Computed values

With rVV10, we obtain for C5H8Cl8Ta2O5 (P21/c) a formation energy from the elements of -1.07 eV/atom.

Calculations on Ru3IrZr2 (R-3m) (+0.75% biaxial strain in the (0001) plane) with DFT-PBEsol yield an average volume per atom of 16.3 Å³ per atom.

Calculations on Ir2PuSi2 (P4/nmm) (+2.25% uniaxial strain along [110]) with DFT-PBEsol (remark: not the ground state) yield a magnetic moment per atom of 1.00 Bohr magnetons per atom.

With DFT-PBEsol, we obtain for InTlHf2Sc4 (P4/mmm) an average volume per atom of 22.1 Å³ per atom.

With DFT (LDA), we obtain for CuNi6Ge (P-6m2) (+3% uniaxial strain along [1-100]) a density of states N(E) averaged over approximately EF ± 0.2 eV of 1.427 states/eV per atom, a spin polarisation near the Fermi level of -25.16 % and a largest on-site spin moment of 0.177 μ_B.

Experimentally, CuGaSe2 (I-42d) has a band gap of 1.68 eV (bulk). With DFT-HSE06, we obtain for chalcopyrite copper gallium diselenide a calculated min. direct gap of 1.381 eV.

Calculations on a 2D form of C3NH5I (on the lattice of C3NH5Br) with DFT-HSE06 yield a thickness t measured between outermost atomic centres of 4.673 Å and a ⟨d⟩ from the I site to its 3 NNs of 2.430 Å.

With PBEsol+D3(BJ), we obtain for InAu2Pu2 (P4/mbm) (remark: not the ground state) a magnetic moment per atom of 2.20 Bohr magnetons per atom.

Calculations on WMg3N4 (C2/m) (+1% biaxial strain in the (001) plane, other dimensions held) with mBJ yield an electron effective mass of 1.60 mₑ.

Calculations on Ge2N2O (Imm2) (-1% biaxial strain in the (100) plane) with MACE-MPA-0 (machine-learned potential) yield a strain energy of 1.509 meV atom⁻¹ and an average in-plane stress (σxx + σyy)/2 (tensile > 0) of -1.755 GPa.

Calculations on LuI3O9 (P21/c) (on the lattice of EuI3O9) with revPBE0 yield a calculated min. direct gap of 5.356 eV.

With rev-vdW-DF2, we obtain for Zr2W2S5Se3 (P3m1) an average volume per atom of 21.1 Å³ per atom.